Computed values

When bismuth(III) nitride (P4/nmm, tetragonal) is calculated with r²SCAN+rVV10, the calculated excess of a free layer's least direct gap over its band gap is 0.49 eV, the depth of a free layer's highest filled level below the vacuum's is 3.70 eV, the step in the vacuum level across a free layer is 0.00 eV, the calculated excess of a free layer's band gap over the crystal's is 0.08 eV and the net moment of a free layer is 0 μB per nm².

When BeHCl (Cmc2₁, orthorhombic) (orbitals: Be Cl H) is calculated with r²SCAN+rVV10, the calculated excess of a free layer's least direct gap over its band gap is 0.14 eV, the depth of a free layer's highest filled level below the vacuum's is 8.04 eV, the step in the vacuum level across a free layer is 0.00 eV, the calculated excess of a free layer's band gap over the crystal's is 0.24 eV and the net moment of a free layer is 0 μB per nm².

We ran r²SCAN+D4 on 2H-tungsten(IV) selenide (P6₃/mmc, hexagonal) and found that its calculated excess of a free layer's least direct gap over its band gap is 0.00 eV, its depth of a free layer's highest filled level below the vacuum's is 5.32 eV, its step in the vacuum level across a free layer is 0.00 eV, its calculated excess of a free layer's band gap over the crystal's is 0.52 eV and its net moment of a free layer is 0 μB per nm².